{"compound": "CuSmP₂", "space_group": "#139", "method": "DFT (r2SCAN)", "avg. Im ε_inter for λ from 800 to 2500 nm": 15}
{"compound": "YRhCu", "space_group": "P-6m2", "method": "DFT (r2SCAN)", "avg. Im ε_inter for λ from 800 to 2500 nm": 28}